formula  symmetry  case  method  remark  result  measured
PtMoSe2Te2  P-6m2  -  DFT (PBE)  -  density of states within about 0.2 eV of the Fermi level 0.373 states/eV per atom  -
bismuth-V  -  -  RPBE  -  density of states within about 0.2 eV of the Fermi level 0.642 states/eV per atom; mean Fermi velocity 13.77 10⁵ m/s  -
ZrHfCo₄Si₄  C2/m  (010) biaxial strain, ε = +2%  DFT (r2SCAN)  -  density of states within about 0.2 eV of the Fermi level 0.433 states/eV per atom; energy relative to the unstrained cell 12.11 meV/atom; mean in-plane stress, positive in tension 7.093 GPa  -
CoCuSi2  Pmc21  +2.25% biaxial strain in the (001) plane  DFT (PBE)  -  density of states within about 0.2 eV of the Fermi level 0.326 states/eV per atom  -
FeTiLa₂O₆  P4/mmm  -  DFT (r2SCAN)  -  density of states within about 0.2 eV of the Fermi level 0.235 states/eV per atom; spin polarisation near the Fermi level -65.99 %; largest spin moment on one atom 3.686 μB  -
SnSi₄Ge₅  R3m  (11-20) biaxial strain, ε = -1%  GFN1-xTB (tight binding)  doubtful: the k-mesh, or the interpolation on it, may be too coarse  density of states within about 0.2 eV of the Fermi level 0.065 states/eV per atom  -
Pt₂Rh₂LaSm  Imm2  -  DFT (PBEsol)  -  density of states within about 0.2 eV of the Fermi level 2.082 states/eV per atom; spin polarisation near the Fermi level 75.09 %; largest spin moment on one atom 5.398 μB  -
Fe₂BiScO₆  R3  (0001) biaxial strain, ε = -3%  DFT-LDA  -  density of states within about 0.2 eV of the Fermi level 0.557 states/eV per atom; spin polarisation near the Fermi level -65.73 %; largest spin moment on one atom 3.256 μB; energy relative to the unstrained cell 19.64 meV/atom; mean in-plane stress, positive in tension -9.812 GPa  -
NbSi4C5  I-4m2  -  DFT (PBE)  -  density of states within about 0.2 eV of the Fermi level 0.300 states/eV per atom  -
B2 FeCo  -  under an applied pressure of 6 GPa  DFT (PBEsol)  -  density of states within about 0.2 eV of the Fermi level 0.741 states/eV per atom; spin polarisation near the Fermi level -62.74 %; largest spin moment on one atom 2.680 μB  FeCo (Pm-3m) at ambient pressure: ordered moment = 2.9 μB (for Fe, ordered alloy, neutron diffraction and magnetometer)
Ni₅IrFe₂  I4/mmm  -  DFT (PBE)  doubtful  density of states within about 0.2 eV of the Fermi level 0.802 states/eV per atom  -
ReBaO₃  Pm-3m  (111) biaxial strain, ε = +1.5%  DFT (r2SCAN)  -  density of states within about 0.2 eV of the Fermi level 0.613 states/eV per atom  -
Al₆WNb  Cmmm  -  WC+SOC  -  density of states within about 0.2 eV of the Fermi level 0.395 states/eV per atom  -
CsCl-type RuTi  -  -  DFT-LDA  -  density of states within about 0.2 eV of the Fermi level 0.275 states/eV per atom; mean Fermi velocity 6.863 10⁵ m/s; Drude plasma energy (mean over directions) 5.202 eV; resistivity times mean free path, ρλ (mean over directions) 13.54 10⁻¹⁶ Ω m²  -
RuCo2  P-3m1  -  DFT (PBE)  -  density of states within about 0.2 eV of the Fermi level 1.472 states/eV per atom; mean Fermi velocity 3.144 10⁵ m/s; spin polarisation near the Fermi level -26.30 %; largest spin moment on one atom 1.552 μB  -
HgSr₃  Fm-3m  cell parameters taken from Sr₃In  PBE+D3  -  density of states within about 0.2 eV of the Fermi level 0.881 states/eV per atom; mean Fermi velocity 3.074 10⁵ m/s  -
NiAs-type SnAu  -  -  DFT (PBEsol)  -  density of states within about 0.2 eV of the Fermi level 0.317 states/eV per atom; mean Fermi velocity 11.41 10⁵ m/s; Drude plasma energy (mean over directions) 7.373 eV; Drude plasma energy (in the basal plane) 7.592 eV; Drude plasma energy (along c) 6.913 eV; resistivity times mean free path, ρλ (mean over directions) 10.90 10⁻¹⁶ Ω m²  -
Li₃Ge  Fm-3m  -  DFT (r2SCAN)  -  density of states within about 0.2 eV of the Fermi level 0.325 states/eV per atom; mean Fermi velocity 7.694 10⁵ m/s; shear modulus (Hill average) 25.02 GPa; Young's modulus (Hill average) 60.61 GPa; elastic constant C11 48.15 GPa; elastic constant C12 28.42 GPa  -
WTaSe₂Te₂  P-6m2  -3% [1-100] uniaxial strain  DFT (PBE)  -  density of states within about 0.2 eV of the Fermi level 0.538 states/eV per atom  -
TiTaNbMo3  Cmm2  +2.25% shear strain between [001] and [010]  PW91  -  density of states within about 0.2 eV of the Fermi level 0.961 states/eV per atom  -
NiCoFe  P3m1  -  DFT (PBEsol)  -  density of states within about 0.2 eV of the Fermi level 1.260 states/eV per atom; mean Fermi velocity 2.417 10⁵ m/s; spin polarisation near the Fermi level -61.47 %; largest spin moment on one atom 2.347 μB  -
cubic Laves phase Zn₂Zr  -  under an applied pressure of 6 GPa  WC  -  density of states within about 0.2 eV of the Fermi level 1.248 states/eV per atom  -
NbVN2  P3m1  +2% uniaxial strain along [1-100]  vdW-DF-cx  doubtful: the average over energy may be far from the value at the Fermi level itself, and can even change the other way  density of states within about 0.2 eV of the Fermi level 0.560 states/eV per atom  -
Si₄GeC₃  P-43m  -  WC  doubtful  density of states within about 0.2 eV of the Fermi level 0.112 states/eV per atom  -